Ba2DyBiO6 (space group R-3) was studied in HSE06 hybrid DFT (remark: 4f levels left out), where its calculated min. direct gap equals 3.97 eV.